DFT results

According to ωB97M-V//r2SCAN+rVV10, an inhibitor layer of HCOOH (bound by HCOOH + OH* → CHO2* + H2O) on amorphous Al2O3 with 7.2 OH per nm² (1.11 nm² cell) (remark: r2SCAN+rVV10 missed its lab check on layers' densities and losses; one patch of a glass that a learned potential made; sensitive to the site; the slab has a lower form) has a saturation coverage, until sites run out or further molecules gain over 0.8 eV less than the first of 4.5 molecules per nm².
According to r2SCAN+rVV10, an inhibitor layer of pyrrole (bound by pyrrole → C4H4N* + ½ H2) on bare W(110) (1.48 nm² cell) (remark: this method missed its lab check on layers' densities and losses; the full layer is unfavourable at 200 °C and 100 Pa) has a saturation coverage, until sites run out or further molecules gain over 2.0 eV less than the first of 4.7 molecules per nm².
According to HSE06-D3(BJ)//r2SCAN+rVV10, an inhibitor layer of 1,2-ethanedithiol (bound by ethanedithiol → C2H5S2* + H*, opening a bond of the surface) on amorphous SiO₂ surface bearing 4.1 OH groups per nm² (supercell area of 1.45 nm²) (remark: r2SCAN+rVV10 missed its lab check on layers' densities and losses; one patch of a glass that a learned potential made; sensitive to the site; the slab has a lower form; this layer may not form) has a saturation coverage, until sites run out or further molecules gain over 1.3 eV less than the first of 3.4 molecules per nm².
According to rev-vdW-DF2//r2SCAN+rVV10, an inhibitor layer of N,N-dimethylaniline (bound by PhNMe2 → C8H10N* + ½ H2) on bare Ru(0001) (1.57 nm² cell) (remark: r2SCAN+rVV10 missed its lab check on layers' densities and losses) has a saturation coverage, until sites run out or further molecules gain over 2.0 eV less than the first of 1.9 molecules per nm².
According to optB88-vdW//r2SCAN+rVV10, an inhibitor layer of 1,2,4-triazole (bound by triazole + OH* → C2H2N3* + H2O) on amorphous HfO2 with 6.7 OH per nm² (1.19 nm² cell) (remark: r2SCAN+rVV10 missed its lab check on layers' densities and losses; one patch of a glass that a learned potential made) has a saturation coverage, until sites run out or further molecules gain over 0.8 eV less than the first of 4.2 molecules per nm².
According to r2SCAN+rVV10, an inhibitor layer of 1,3-dimethylimidazol-2-ylidene (bound by IMe → C5H7N2* + ½ H2) on bare Mo(110) (1.54 nm² cell) (remark: this method missed its lab check on layers' densities and losses) has a saturation coverage, until sites run out or further molecules gain over 2.0 eV less than the first of 2.6 molecules per nm².